First-principles data

crystal & symmetry & system & functional & electronic band gap used (HSE06 hybrid functional, spin-orbit effects included) [eV] \\
\hline
Cd₃Te₂S & P3m1, trigonal & - & r2SCAN's bands fitted to HSE06's (with spin-orbit coupling) & 0.68 \\
SnCa₃F₂ & Pnma, orthorhombic & temperature: 600, bands: hse06, carriers: holes, doping: 19 & r2SCAN's bands fitted to HSE06's (with spin-orbit coupling) & 1.38 \\
kesterite-type ZnAg₂GeS₄ & - & - & r2SCAN's bands fitted to HSE06's (with spin-orbit coupling) & 2.18 \\
3R-In₂ZnS₄ & - & - & r2SCAN's bands fitted to HSE06's (with spin-orbit coupling) & 1.08 \\
La3InO6 & Cmc21 & - & r2SCAN's bands fitted to HSE06's (with spin-orbit coupling) & 4.24 \\
TiSr₄N₄ & P-1, triclinic & - & r2SCAN's bands fitted to HSE06's (with spin-orbit coupling) & 1.97 \\
Al₄GaSb₅ & Imm2, orthorhombic & - & r2SCAN's bands fitted to HSE06's (with spin-orbit coupling) & 1.36 \\
HgMgTe₂ & I-42d, tetragonal & temperature: 600, bands: hse06, carriers: holes, doping: 19 & r2SCAN's bands fitted to HSE06's (with spin-orbit coupling) & 1.29 \\